DFT results

Sb3In2 (P-3m1), (10-11) surface plane, 7.1 Å thick layer by GGA-PBE → DOS within ~0.2 eV of E_F 0.277 states/eV per atom
ScSnGeSbSeS4 (P3m1) by HSE → computed E_gap 1.10 eV
K2PtH4 (I4/mmm), (100) surface plane, 11.4 Å thick layer by GGA-PBEsol → slab thickness between the outermost nuclei 10.60 Å, min. internuclear distance 1.638 Å
HfSTe, 2D sheet by GGA-PBE (remark: doubtful) → DOS within ~0.4 eV of E_F 0.194 states/eV per atom
WMoSe4 (Pmma), sheet, 3 layers by PBE+D3(BJ) → VBM depth below vacuum 4.91 eV
CoNi3Al4 (R-3m) by GGA-PBEsol → a 4.033 Å, c-axis length 19.80 Å
chalcopyrite CuGaSe2 (I-42d), (110) surface, 3.9 Å film by r²SCAN → electron affinity χ 3.48 eV; vs lab value: CuGaSe2 (I-42d): electron affinity 4 eV
Si2GeSn (R3m), (11-20) surface plane, hydrogen-terminated film, 8.2 Å thick by GGA-PBEsol → VBM depth below vacuum 4.58 eV
MnCo (P-6m2), (11-20) surface plane, 6.1 Å thick layer by r²SCAN → DOS within ~0.2 eV of E_F 0.907 states/eV per atom, spin polarisation near the Fermi level -49.42 %, maximum site-projected spin moment 3.868 Bohr magnetons
InGa2AlO6 (R3) by GGA-PBEsol (remark: doubtful) → hole effective mass (harmonic mean over directions) 1.575 m0
W2Cr2CN (P4mm), neutral carbon-on-nitrogen antisite (CN), 24-site supercell by GGA-PBE → average outward movement of the atoms coordinating the defect site -0.027 Å, maximum host-atom displacement Δr_max 0.051 Å
Y2BiO2 (I4/mmm), (100) surface, 9.7 Å film by GGA-PBE → surface energy 0.90 J/m²
Ti2NbN3 (Immm), (001) surface plane, 13.7 Å thick layer by MACE-MPA-0 (machine-learned potential) → surface energy 2.30 J/m²
NbMoW2Te8 (Pm) by r2SCAN+D3(BJ)-ATM (remark: doubtful: it includes the strain energy of another functional's geometry) → excess enthalpy over a mechanical mixture of Pm NbW3Te8 and Pm NbMo3Te8 0.564 meV/atom
InAl2As3 (Imm2), (010) surface plane, 6.2 Å thick layer by SCAN → VBM depth below vacuum 5.39 eV
TiCrN2 (P4/mmm) by GGA-PBE → a 2.976 Å, c-axis length 4.181 Å, D_calc 5.735 g cm⁻³, ⟨d_NN⟩ 2.090 Å, min. internuclear distance 2.090 Å
LiOH (P4/nmm) by MACE-MPA-0+D3(BJ) (machine-learned potential) → formation enthalpy -1.73 eV/atom; vs lab value: formation enthalpy -487.2 kJ/mol (tetragonal, 298 K)
CdZnGeS4 (Imma) by RPBE+D3 → cell volume per atom 20.5 A^3/atom
ZrTiS2Se2 (P-3m1), substitutional phosphorus impurity at the selenium site (PSe), 25% P-doped by LDA (VWN) → DOS within ~0.4 eV of E_F 0.320 states/eV per atom
InTi2N (P6_3/mmc), substitutional carbon impurity at the nitrogen site (CN), 12.5% C-doped by GGA-PBE → a 3.110 Å, c-axis length 14.00 Å, mean dopant-site bond length (CN = 6) 2.114 Å, lattice volume change on a per-atom basis 0.642 %
Hf2Zr2SnS10 (P-3m1), neutral lithium interstitial (Li_i), 45-site supercell by PBE+D3(BJ) → maximum host-atom displacement Δr_max 0.240 Å
Mo2SeTe3 (P3m1), substitutional phosphorus impurity at the selenium site (PSe), sublattice concentration 1/4 by LDA (remark: doubtful: it includes the strain energy of another functional's geometry) → energy of substitution 0.88 eV
WTiO4 (Imm2) by GGA-PBEsol → DOS within ~0.4 eV of E_F 0.289 states/eV per atom
Al3BN4 (P-42m), neutral aluminum monovacancy (VAl) (site 1 of 2), +2.4% biaxial strain in the (001) plane, 32-atom supercell by PW91 → M_tot per cell 3 Bohr magnetons, maximum site-projected spin moment 0.533 Bohr magnetons